Within r²SCAN, the (001) facet of intermetallic Ta2Au (P4_2/mnm, No. 136) (outermost layer half a plane of Ta, subsurface Ta6Au5) is found to have an isotropic surface stress f (tensile positive) of 3.0 N/m.

Within r2SCAN+rVV10 with HSE06 band edges, La substituting for Ba in BaCaMgAsP (Cmc2_1, No. 36) (defect formation energy minimized over growth conditions) (remark: further charges may be stable) is found to have a formation energy with the Fermi level at midgap of 0.13 eV.

Eu substituting for Sr in SrMg3SiN4 (I4_1/a, No. 88) was studied in r2SCAN with HSE06 band edges, where its 300 K emission peak width (FWHM) for capture of a CBM electron by the +1 charge state equals 0.45 eV.

An O vacancy in YScO2Se (P2_1/m, No. 11) (on the 2e position, fractional coordinates 0.97, 0.25, 0.1) was studied in DD-RSH-CAM (remark: further charges may be stable), where its double donor level (2+/+) above Ev equals 2.29 eV, its double donor level (2+/+) below Ec equals 1.54 eV, its donor level (+/0) above Ev equals 2.64 eV and its donor level (+/0) below Ec equals 1.19 eV.

Within r²SCAN, the (01-12) surface of Y2Rh3Pt (R-3m) (ending in 2 Rh over Y) is found to have an electron work function of 4.28 eV.

The (001) facet of LiIrB (lithium iridium boride) (Fddd, No. 70) (outermost layer Ir, subsurface 2 B) was studied in r²SCAN, where its electron work function equals 4.17 eV.

Within r²SCAN, hole self-trapping in diopside-type CaMgGe2O6 is found to have a polaron stabilization energy of 0.79 eV, an energy level above the valence band maximum of 2.06 eV, a structural distortion energy ΔE_dist of 1.27 eV and a hopping barrier of 0.18 eV.

The complex formed by O substituting for C and Ge substituting for Si in 4H-silicon carbide (P6_3mc, No. 186) was studied in HSE, where its pair binding energy (EF at the VBM, isolated defects minus complex) equals 0.11 eV, its pair binding energy (EF at midgap, isolated defects minus complex) equals 0.11 eV, its pair binding energy (EF at the CBM, isolated defects minus complex) equals 0.52 eV and its pair binding energy (neutral defects, isolated defects minus complex) equals 0.52 eV.